{"compound": "hexagonal RbMnCl3", "space_group": "P63/mmc", "method": "r2SCAN+U+rVV10", "crystal density [g/cm³]": 3.16, "decomposition energy ΔEd (compound minus competing phases) [meV per atom]": -9, "measured": "density = 3.11 g/cm³ (hexagonal, single crystal)"}
{"compound": "Mn4B", "space_group": "I4/mcm", "method": "r2SCAN meta-GGA", "crystal density [g/cm³]": 6.59, "decomposition energy ΔEd (compound minus competing phases) [meV per atom]": 121, "cohesive energy Ec [eV/atom]": 3.89, "DOS at the Fermi level [per eV per atom]": 0.34, "measured": "Mn4B (orthorhombic, Fddd): density = 6.87 g/cm³ (theoretical density from lattice)"}
{"compound": "NaOCN", "space_group": "Ima2, #46", "method": "r2SCAN meta-GGA", "crystal density [g/cm³]": 2.05, "cohesive energy Ec [eV/atom]": 5.08}
{"compound": "Y₂Li₃AsP₂", "space_group": "R3̄m, #166", "method": "r2SCAN meta-GGA", "crystal density [g/cm³]": 3.82, "decomposition energy ΔEd (compound minus competing phases) [meV per atom]": 17, "cohesive energy Ec [eV/atom]": 4.16}